cubic Nb₆RuAl in Pm-3, Ru-99 Mossbauer data | r2SCAN | isomer shift against Ru metal (Ru) 0.17 mm/s | quadrupole coupling (Ru) 0.00 mm/s